TiMo₂Pt (F-43m); MACE-MPA-0 (machine-learned potential) (remark: without LO-TO splitting); highest phonon wavenumber at q = 0 (without LO–TO splitting) 201 1/cm
In₅AlP₂As₄ (R3); LDA; calculated band gap Eg 0.32 eV
TiNi₂P₂ (I4/mmm); HSE06; mean density of states in a window of roughly ±0.2 eV centred on EF 0.217 states/eV per atom
copper metastannate (CuSnO₃) (Pnma); HSE06; largest on-site spin moment 0.764 μ_B